InBPAs (space group Pmm2) was studied in PET-MAD-S 1.6 (machine-learned potential), where its θ$_{D}$^el equals 372.0 K.